First-principles data

cobalt silicide Co4Si in I4/m, #87 | r2SCAN | elastic constant (C11) 255 GPa | elastic constant (C12) 152 GPa | elastic constant (C13) 140 GPa | elastic constant (C33) 243 GPa | elastic constant (C44) 124 GPa | elastic constant (C66) 106 GPa
Y6WTe2 in P-62m | r²SCAN+rVV10 | elastic constant (C11) 103 GPa | elastic constant (C12) 50.2 GPa | elastic constant (C13) 38.5 GPa | elastic constant (C33) 82.2 GPa | elastic constant (C44) 49.5 GPa